Computed values

compound; space group; case; functional; result
hexagonal TiTa4N5; P6_3/mmc; -; r2SCAN; "shear modulus 246 GPa; Young's modulus 598 GPa"
trigonal RaPb2TeSe2; P-3m1; (12-32) surface; r2SCAN+rVV10; surface energy 0.45 J/m²
hR24-tungsten triboride; -; -; PBEsol; magnetic moment 0.00 μB per atom
trigonal AgScTe2; P3m1; -; r2SCAN+rVV10; magnetic moment 0.00 μB per atom